ωB97X-D3(BJ) run on gaseous BH2(CO)⁺, singlet, cation of: carbonyldihydridoboron finished: energy of zero-point vibrations = 0.757 eV, harmonic frequency of the softest vibrational mode = 313 cm-1, highest harmonic frequency = 2855 cm-1
r²SCAN with HSE06 band edges run on tetragonal PTO, substitutional Fe impurity at the Ti site (remark: such peaks were too low in GaN; this method missed its lab check on levels) finished: luminescence band maximum for radiative capture of a hole by the defect with charge -2 = 2.03 eV
HSE06 run on diamond cubic silicon (Fd-3m), In-vacancy complex, net spin 1 μB at charge 0 and 2 μB at charge -1 (remark: it has rearranged away from the named sites; the spin is unsure; such values missed their lab check) finished: luminescence band width at 0 K for capture of an electron by the defect with charge 0 = 0.07 eV, free-to-bound emission linewidth at 0 K (hole capture in charge state -1) = 0.06 eV
ωB97M-V/SMD//B3LYP-D4 run on first transition state in the aqueous cleavage of the Si-H bond of Si(GeH3)2(SiH3)-H (a cluster model of SiGe) by water, 3 further explicit waters, in pure water, associative path; at this point: Si-O forms and 2 H transfers finished: Wiberg index of the scissile Si–H bond to the leaving group = 0.90, intrinsic atomic orbital partial charge on the central silicon atom = 0.47 e, q_IAO(leaving H) = -0.15 e, Si-O Wiberg bond order (forming bond) = 0.41
ωB97M-V//ωB97X-D3(BJ) run on formation of the Cl⁺ fragment ion from gaseous WFCl2⁺ by neutral loss of WFCl (remark: not checked against measurements; includes a large, rough spin-orbit shift; a ground state's spin is unsure) finished: D(0 K) = 8.72 eV
CCSD(T)//ωB97X-D3(BJ) run on reaction SiF(OH)3(g) + e⁻ → SiF(OH)2⁺(g) + OH⁻(g) + e⁻ (remark: not checked against measurements) finished: thermochemical threshold at 0 K = 11.58 eV
r²SCAN with HSE06 band edges run on indium gallium zinc oxide (ZnInGaO4) (R3m), substitutional Bi impurity at the Zn site, in the growth that favours it most, with chemical potentials relative to the elements of 0 eV for Bi and -1.15 eV for Zn (remark: not checked against measurements) finished: formation energy (charge +2, Fermi level at VBM) = -2.54 eV, formation energy (charge +1, Fermi level at VBM) = -1.44 eV, formation energy with the Fermi level at midgap = 0.07 eV
LDA run on 2 QL α-In2Se3 film (octahedral sides in, tetrahedral sides out) sheared from AbBcA BaCcB to AbBcA CbAaC stacking order, sites lettered from the bottom, anions in capitals (remark: not checked against measurements) finished: monolayer 2D elastic constant C11 = 71.7 N/m, monolayer 2D elastic constant C12 = 30.3 N/m
LAK + defect scattering theory run on Mo3Al (Pm-3n), W on Al's site (remark: not checked against measurements) finished: residual resistivity per atomic percent in the dilute limit = 34.3 μΩ cm per at.%
a mean-field microkinetic model on rev-vdW-DF2 (worse than guessing on published processes) run on thermal ALD of TaN on N-terminated ε-TaN(10-11) from TaF5, then H2, then NH3, doses: 10 Pa for 2 s then 100 Pa for 10 s then 100 Pa for 10 s, with 5 s purges (remark: this model missed its lab check; the model lacks some of a nitride's states, so a lack of growth may be false; no growth of TaN; that may be false, as this functional puts deposition too far uphill) finished: net N atom uptake per ALD cycle at 100 °C = 0.00 atoms/nm², net Ta atom uptake per ALD cycle at 100 °C = 0.00 atoms/nm², net N atom uptake per ALD cycle at 200 °C = 0.00 atoms/nm², net Ta atom uptake per ALD cycle at 200 °C = 0.00 atoms/nm²
PBEsol ΔSCF on r²SCAN+rVV10 geometries run on clean NiAl(110) surface, C atom (bonded to 2 H, C and S) of intact adsorbed BuSH, coverage 1.08 per nm² (remark: its lab check passed, but had no case like this) finished: binding energy E_b of the carbon 1s level with respect to the Fermi energy after calibration to one experimental line = 285.23 eV
PBEsol ΔSCF on r²SCAN+rVV10 geometries run on hydroxylated (111) surface of bixbyite-type In2O3 with a bridging OH coverage of 3.4 nm⁻², surface O atom (bonded to 3 In, and to Hf of the adsorbate; 0.3 Å below the adsorbate-free surface's top heavy atom) beside the adsorbed product of the step O-H* + Hf(NMe2)4 → O-Hf(NMe2)3* + HNMe2, coverage 0.56 per nm² (remark: its lab check passed, but had no case like this; the product may have lower forms) finished: O 1s core-level binding energy (CLBE, from the surface's pre-adsorption vacuum level, aligned to one measured peak) = 534.31 eV, O 1s binding energy shift relative to the substrate peak = 0.25 eV
harmonic transition-state theory on r²SCAN+rVV10//rev-vdW-DF2 run on RhCl(PF3)2_ads + BH2_ads → Rh(PF3)2_ads + BH2Cl_ads over Rh(211) (remark: the same calculation in rev-vdW-DF2 missed its lab check on barriers; the barrier may be far too high, as the path may not begin at the reactant's lowest pose; the path may not begin at the reactant's pose; only an estimate, as no saddle converged; the slab's lower magnetic state isn't used; further bonds break past the saddle) finished: log10 of the backward rate constant in site⁻¹ s⁻¹ at 300 °C and unit coverages = 7.4
PBEsol on r²SCAN geometries run on zirconium (Zr) (P63/mmc), C_i at the I2 fault lying in the (0001) plane (remark: not checked against measurements) finished: defect–fault interaction energy at the energetically preferred fault site, negative if attractive = -0.004 eV
r2SCAN run on interstitial O in amorphous In-Ga-Zn oxide (In:Ga:Zn = 5:1:3), charge -2, as an oxide ion, with O bonded to Zn at 2.08 Å, In at 2.12 Å, In at 2.19 Å, In at 2.20 Å (remark: a learned potential made the glass) finished: highest harmonic frequency from a partial Hessian of the defect atoms only = 550 cm-1, Bader effective charge of that O = -1.29 e
r²SCAN-D4//ωB97X-D3(BJ) run on gas-phase ligand exchange Ir(acac)(CO)2 + SiH3N(CH3)2 → Ir(N(CH3)2)(CO)2 + SiH3OC(CH3)(CHC(CH3)(O)), acac: acetylacetonate (remark: not checked against measurements; a far lower saddle may exist) finished: TS enthalpy at 298 K relative to separated reactants (singlet pathway, step 1 of 2) = 42.9 kJ mol⁻¹